Al$_{7}$Cu in Fm-3m, no. 225, Ag$_\text{Cu}$ defect, 12.5% Ag
functional: MGGAC
remark: doubtful: the k-mesh, or the interpolation on it, may be too coarse
N(E) within ~0.4 eV of E$_{F}$: 0.293 states/eV per atom

AlYCO in P6$_{3}$mc, no. 186, (11-20) surface plane, 6.9 Å film
functional: BEEF-vdW
remark: doubtful: it includes the strain energy of another functional's geometry
surface energy γ: 1.65 J m⁻²

HgZn4STe4 in Cm
functional: r2SCAN0
calculated energy band gap: 1.48 eV

Ti2TaNb8 in C2/m, (110) surface, 8.6 Å film
functional: HISS
N(E) within ~0.2 eV of E$_{F}$: 0.875 states/eV per atom

AlCaSiN$_{3}$ in P2$_{1}$, no. 4, (100) surface plane, 9.8 Å film
functional: GGA-PBEsol
surface energy γ: 1.58 J m⁻²

NbTa$_{3}$C$_{4}$ in R-3m, no. 166, N$_\text{C}$ defect (site 4 of 5), 4.17% N
functional: v2-sregTM
N(E) within ~0.4 eV of E$_{F}$: 0.326 states/eV per atom

AlZn$_{2}$MgCa in I-4m2, no. 119, (100) surface plane, 8.4 Å film
functional: r²SCAN
N(E) within ~0.2 eV of E$_{F}$: 0.555 states/eV per atom

CaHOAt in C2/m, no. 12
functional: GGA-PBEsol
speed of sound (shear waves, polycrystal): 1.367 km s⁻¹
Debye temperature Θ$_{D}$ from the average sound velocity: 164.5 K

WMoS2Se2 in P-6m2, V substituting for W (next to 6 S), 1 in 6
functional: rVV10
energy of substitution: -0.42 eV

KHTe in P1, no. 1
functional: r²SCAN
remark: doubtful: it includes the strain energy of another functional's geometry
E$_{f}$: -0.66 eV per atom

Ga$_{3}$Fe$_{3}$Mn$_{2}$ in Pmmm, no. 47, neutral V$_\text{Fe}$ defect (site 1 of 3), 32-atom cell
functional: r2SCAN+rVV10
N(E) within ~0.4 eV of E$_{F}$: 0.545 states/eV per atom
spin polarization near E$_{F}$: -30.74 %
net spin magnetic moment per cell: 51 Bohr magnetons
maximum local spin moment: 3.216 Bohr magnetons

CoLaGe$_{2}$ in Cmcm, no. 63
functional: r²SCAN
atomic volume: 19.2 A^3/atom

RuSrGe$_{3}$ in P6$_{3}$/mmc, no. 194, (11-20) surface plane, 12.3 Å film
functional: GGA-PBEsol
work function φ: 4.19 eV

SnAlV$_{6}$ in Pm-3, no. 200, In$_\text{Al}$ defect, 1 in 4
functional: r²SCAN
N(E) within ~0.4 eV of E$_{F}$: 1.277 states/eV per atom

Co$_{3}$Si in I4/mmm, no. 139, (100) surface plane, 5.3 Å film
functional: GGA-PBEsol
work function φ: 4.93 eV

Pd$_{4}$Gd$_{2}$SiGe$_{3}$ in Amm2, no. 38
functional: GGA-PBEsol
E$_{f}$: -0.90 eV per atom

Mg3Y2Au4 in P-3m1, (10-10) surface, 8.2 Å film
functional: MS0
remark: doubtful: the cells may differ in a second way, such as a distortion that only some of them made, so their differences needn't come from the stated change
work function φ: 3.43 eV

AuPd2InSn2 in P-3m1, (10-10) surface, 4.0 Å film
functional: r²SCAN
N(E) within ~0.2 eV of E$_{F}$: 0.554 states/eV per atom

Zn$_{4}$NiY in P-6m2, no. 187, Li$_\text{Zn}$ defect (6-fold site), 1 in 24
functional: r²SCAN
N(E) within ~0.4 eV of E$_{F}$: 0.524 states/eV per atom

Zr$_{4}$AsN$_{2}$S in P-6m2, no. 187, (11-20) surface plane, 6.8 Å film
functional: GGA-PBEsol
N(E) within ~0.2 eV of E$_{F}$: 0.521 states/eV per atom

Sc4RuPd3 in P4/mmm, Ni substituting for Ru, 1 in 4
functional: HSE06
energy of substitution: 0.92 eV

Cu$_{3}$Pt in Pm-3m, no. 221, Mn$_\text{Pt}$ defect, 1 in 8
functional: r²SCAN
N(E) within ~0.4 eV of E$_{F}$: 0.359 states/eV per atom
spin polarization near E$_{F}$: -9.50 %
net spin magnetic moment per cell: 4.74 Bohr magnetons
maximum local spin moment: 4.132 Bohr magnetons

GaAuSc in P-62m, no. 189
functional: vdW-DF-C09
remark: doubtful: it includes the strain energy of another functional's geometry
E$_{f}$: -0.77 eV per atom

RuMgO$_{4}$, slab model of the (001) surface, about 10 Å thick (on the ordered crystal's own axes), with S for the outermost O
functional: HSE06
remark: doubtful
electron affinity χ: 5.59 eV

Nb$_{2}$TiZrN$_{4}$ in P3m1, no. 156, (11-20) surface plane, 4.5 Å film
functional: MS-B86bl
N(E) within ~0.2 eV of E$_{F}$: 0.611 states/eV per atom

VBiO$_{4}$ in Pbcn, no. 60
functional: optB88-vdW
remark: doubtful: it includes the strain energy of another functional's geometry
E$_{f}$: -2.19 eV per atom

SnPb$_{6}$PTe$_{6}$ in P1, no. 1, close pair
functional: LDA
remark: doubtful: it includes the strain energy of another functional's geometry
defect–defect interaction energy (negative if attractive): 0.400 eV

CrMgRbF$_{6}$ in P312, no. 149, (11-20) surface plane, 10.5 Å film
functional: HSE06
calculated energy band gap: 4.61 eV

trigonal GeSb$_{4}$Te$_{7}$, Se$_\text{Sb}$ defect (site 1 of 2), 1 in 16
functional: HSE06
calculated largest energy gap near the Fermi level: 0.456 eV
calculated energy gap between occupied and unoccupied states: 0.000 eV
measured: GeSb4Te7 (amorphous): optical gap 0.5 eV (film, optical transmission)

CdSiN$_{2}$ in I-42d, no. 122
functional: GGA-PBEsol
E$_{f}$: -0.66 eV per atom

IrRh2NiAl4 in R-3m
functional: r2SCAN+rVV10
remark: doubtful: it includes the strain energy of another functional's geometry
E$_{f}$: -0.96 eV per atom

SnPb$_{3}$SSe$_{3}$ in R3m, no. 160
functional: HSE06
calculated largest energy gap near the Fermi level: 0.547 eV
calculated energy gap between occupied and unoccupied states: 0.547 eV